Computed values

With transition-state theory on r2SCAN+rVV10, we obtain for a single Zn adatom at a close-packed step of Au(100) (remark: this method missed its lab check on barriers) a Γ_hop per path on the terrace at 25 °C of 4.2 s⁻¹, a Γ_hop per path on the terrace at 100 °C of 1100 s⁻¹, a Γ_hop per path on the terrace at 250 °C of 680000 s⁻¹ and a Γ_hop per path on the terrace at 400 °C of 2.4e+07 s⁻¹.
With RPBE on rescaled r2SCAN geometries, we obtain for cleavage through a sheet of Ru on Cu sites in the (111) plane of Cu [Fm-3m] (18.09 Ru per nm² or 1 per primitive cell of the plane, neutral cell, cut between atomic planes 2.06 Å apart) (remark: not checked against measurements; may be of another magnetic state) a relaxed cleavage energy (sum over both faces) of 2.92 J/m².
Calculations on an O vacancy near the interface of HfSiO4 on Si(001) (0.4 Å into the amorphous HfSiO4 from interface 1, the upper (001) face of Si against HfSiO4, total charge 0, reaction: the O vacancy + H2 → 2 H on its cations) with HSE06 hybrid DFT (remark: one path at one site in one model; not checked against measurements) yield an Ea,fwd of 0.88 eV, an energy of the transition state relative to the final state of 1.04 eV and an EFS − EIS of -0.16 eV.
Calculations on an Ag_Zn-In_Zn pair in wurtzite zinc oxide (charge +1, spin 1/2, about C1 symmetry, nucleus: O with 3 Zn at 1.97 to 1.98 Å and 1 Ag at 2.19 Å, 2.19 Å from the atom with the most spin) with HSE06 hybrid DFT yield an integrated p spin density inside the atomic PAW sphere of 0.160 electrons.
Calculations on layered hexagonal (held flat) Al0.75Sc0.25N with Hf on 6.25% of the cation sites and compensating vacancies on 2.08% of the cation sites (clamped to the wurtzite phase's (0001) plane at 0% biaxial strain, one quasi-random Al32Sc12Hf3N48 cell) with r2SCAN+rVV10 yield an average QTAIM atomic charge of Al of 2.52 e, an average QTAIM atomic charge of Sc of 1.86 e, an average QTAIM atomic charge of Hf of 2.33 e and an average QTAIM atomic charge of N of -2.29 e.
With r2SCAN+rVV10//rev-vdW-DF2, we obtain for the reaction Cu(hfac)(cod)(g) + 1/2 [AlI3]2(g) + 10 H2(g) → CuAl(s) + cod(g) + CH3CCH(g) + C2H4(g) + 2 H2O(g) + 6 HF(g) + 3 HI(g) (cod: 1,5-cyclooctadiene, hfac: hexafluoroacetylacetonate) (remark: this method missed its lab check, putting depositions too far uphill) an electronic energy of reaction of 0.34 eV, a free energy change of the reaction at 200 °C, 1 bar of each gas of -1.64 eV, a free energy change of the reaction at 300 °C, 1 bar of each gas of -2.26 eV and a free energy change of the reaction at 400 °C, 1 bar of each gas of -2.84 eV.
Calculations on an O atom (bonded to 1 In and 3 Zn; 3.22 Å from the defect) at an O vacancy holding one H (charge -1; as H on metal; the missing O was bonded to 1 In and 3 Zn; nearest metals In at 1.7 Å, Zn at 1.9 Å, Zn at 2.0 Å, Zn at 2.2 Å and Zn at 3.1 Å) in amorphous In-Zn oxide (In:Zn = 1:3) with LAK on r2SCAN geometries (remark: such values missed their lab check; a learned potential made the glass; it may ionize in a larger cell; metals trap two of the electrons, and in HSE06 such forms are almost never as stable as charge +1) yield a ¹⁷O QCC (C_Q) of 2.82 MHz.
Calculations on O₂(ads) on bare β-phase Si₃N₄(101̄0) (associative (non-dissociative) adsorption at 0.76 nm⁻²) with ωB97M-V//r2SCAN+rVV10 (remark: not checked against measurements; a bond of the surface opens) yield an adsorption energy E_ads (negative = exothermic) of -3.58 eV.
With DD-PBE0 on HSE06 geometries, we obtain for a La_Hf-W_Hf pair in monoclinic hafnium oxide (charge -2, spin 3/2, about C1 symmetry, nucleus: Hf with 7 O at 2.06 to 2.19 Å, 3.2 Å from the atom with the most spin) a Voronoi spin population of the atom of 0.006 electrons.
Calculations on tungsten [Pm3̄n] (A15 structure, uniaxial tension along [100], all other stress components relaxed) with RPBE (remark: the same calculation in r2SCAN missed its lab check; in r2SCAN an instability sets in before the peak) yield an ideal tensile strength (ITS, first local maximum in true stress) of 44.6 GPa.
Calculations on the gas-phase ligand-exchange reaction HfF₄ + SiH₂I₂ → HfF₃I + SiH₂FI with ωB97X-D3(BJ) yield a ΔS‡(298 K, 1 bar) relative to separated reactants on the singlet surface of -160.9 J/(mol K) and a ZPVE term in the enthalpy barrier for the singlet channel with respect to infinitely separated reactants of 3.5 kJ/mol.
With r2SCAN+rVV10, we obtain for MoO₂Cl₂ on AlN(101̄0) with full NH₂ coverage of the top Al atoms and full H coverage of the top N atoms (one per atom) (associative (non-dissociative) adsorption at 1.08 nm⁻²) a total Bader charge summed over the adsorbate atoms, net of nuclear charge of -0.30 e and an E_vac(after adsorption) − E_vac(before adsorption) of 1.97 eV.
Calculations on an oxygen vacancy (V_O) in the vicinity of the β-Ga₂O₃(2̄01)/amorphous SiO₂ interface (0.4 Å into the amorphous SiO2 from interface 1, total charge +1, reaction: H in the O vacancy → the vacancy + H on a nearby anion) with HSE06 hybrid DFT (remark: one path at one site in one model; an end point may not be fully relaxed; the path dips below its start; the products have a lower arrangement; not checked against measurements) yield an EFS − EIS of 2.47 eV.
Calculations on the band of the Si-H stretch of SiH2 bonded to two O (the higher in wavenumber of 2 such; one mode per cell) at the reacting site after the step O-H* + O-SiH2(NEt2)* → (O)2SiH2* + HNEt2 (earlier: SiH2(NEt2)2 binds at O-H and loses NEt2 as HNEt2) on amorphous InGaZnO4 with 6.9 OH per nm² (1.2 nm² cell) with rev-vdW-DF2 (remark: one small patch, and a learned potential made the glass; the product may have lower forms) yield an average length of the bonds undergoing the stretching vibration of 1.493 angstrom.
With r2SCAN+rVV10, we obtain for the reaction Si-C + HCl → Si-Cl + H-C of one molecule with one Si-C bond in a-SiOC (9 at.% C, H-free, Si₄₂C₁₀O₆₄ supercell) (at one 1.97 Å bond picked for a low transition state, with the attacked Si bonded to 2 O and 2 C, and the leaving C to 4 Si at angles of 84°, 104° and 129° to the bond, before the molecule comes) (remark: the glass is a bond-switching model) a net atomic charge on the attacked Si (Bader) of 3.02 e and an atoms-in-molecules (AIM) net charge of the leaving carbon of -2.68 e.
With optB86b-vdW on r2SCAN geometries, we obtain for Sb on Si's site in TaSi2 [P6222] (rich limits set by the pure elements or spontaneous vacancies, ignoring other compounds) (remark: not checked against measurements) a heat of solution of bulk antimony at the Ta-rich limit of 1.16 eV and a heat of solution of bulk antimony at the Si-rich limit of 1.84 eV.